{"formula": "a-SiO2 (4.1 OH/nm²)", "case": "reaction O-H* + Ru(tmm)(CO)3 → O-Ru(CO)3(tmm·H)* (Ru(tmm)(CO)3 = tricarbonyl(trimethylenemethane)ruthenium) at a full inhibitor layer of pivalic acid (bound by tBuCOOH + OH* → C5H9O2* + H2O; 2.8 per nm²), less one molecule per cell,, 1.45 nm² surface unit cell, gas-phase pressure of 10 Pa", "xc": "transition-state theory on r2SCAN+rVV10", "remark": "not checked against measurements; an unconfirmed saddle; one patch of a glass that a learned potential made; the product can fall back, so it assumes a further step that takes 1 s; the slab has a lower form; with estimated vibrations", "log₁₀ of the net reaction rate per surface site (s⁻¹) at 150 °C, side reactions ignored": -11.4, "log₁₀ of the net reaction rate per surface site (s⁻¹) at 250 °C, side reactions ignored": -10.6, "log₁₀ of the net reaction rate per surface site (s⁻¹) at 350 °C, side reactions ignored": -11.2}